Computed values

DFT (r2SCAN) predicts that Bi5Ti2Ta15Nb2O54 (010) in No. 1 (remark: perhaps lowered by a distortion) has a surface energy of 0.81 J/m2.
DFT (r2SCAN) predicts that LaTmO2Te (105) in No. 107 (remark: may be polar) has a surface energy of 0.82 J/m2.
DFT (PBEsol) gives HfTi2Ta2C4As in No. 194 a density of 10.57 g/cm³, an energy above competing phases of -16 meV/atom and a states at Fermi level of 0.38 per eV per atom.
r²SCAN+rVV10 predicts that K4YBi3S8 in No. 166 has a density of 4.47 g/cm³, an energy above competing phases of 20 meV/atom and a cohesive energy of 3.76 eV/atom.
DFT (r2SCAN) gives ScPdAs in No. 216 a net moment of 0.00 μB/atom.
DFT (r2SCAN) gives Rh2InPb in Fm-3m a density of 12.43 g/cm³, an energy above competing phases of 156 meV/atom, a cohesive energy of 4.20 eV/atom and a states at Fermi level of 0.60 per eV per atom.
the study of adsorption in HSE06+D4 (starting from r²SCAN+rVV10's structures) predicts that Pd6Ge2Te (10-12) in No. 190 has an adsorption energy of H by HSE06+D4 of -0.41 eV.
r²SCAN+rVV10 gives HgZn3Te4 in No. 31 an energy of formation of -0.43 eV/atom.
r²SCAN+rVV10 gives CsRb3MgBr6 in No. 167 an energy of formation of -1.93 eV/atom.
r²SCAN+rVV10 gives the (100) surface of WO2(SO4) in P21/c a semilocal ionisation energy of 9.62 eV and a semilocal electron affinity of 6.88 eV.
DFT (r2SCAN) predicts that Y2Co3Al9 (110) in No. 63 (nonmagnetic calculation) has a work function of 4.32 eV.
r²SCAN+rVV10 predicts that silicon diiodide (SiI2) in No. 176 has a density of 3.00 g/cm³, an energy above competing phases of 78 meV/atom and a cohesive energy of 2.85 eV/atom.